Computed values

We ran r2SCAN+rVV10 on platinum incorporated on the rhodium sublattice (Pt_Rh) in RhKTe2 in R-3m (1 in 7) and found that its energy of substitution is 0.77 eV.